First-principles data

| formula | space group | system | functional | calculated E_gap [eV] |
|---|---|---|---|---|
| bismuth scandate | No. 161 | - | r2SCAN+rVV10 | 3.49 |
| CaSc2Pt3 | P4/mmm | - | PBEsol | 0.00 |
| copper germanide | No. 139 | - | HSE06 | 0.00 |
| La2PdSb2 | P63/mmc | at 1.5 GPa | HSE06 | 0.00 |
| Mg2GaO4 | I4/mmm | on the lattice of Mg2AlO4 | optPBE-vdW | 0.00 |
| ZrHfGe₂As₂ | No. 99 | - | HSE06 | 0.00 |
| ZnAlSbS | R3m | - | SCAN | 0.15 |
| ScLu₃Sb₄ | No. 221 | uniaxial ε_[111] = +3%, ε⊥ = 0 | rMS-RPBEl | 0.00 |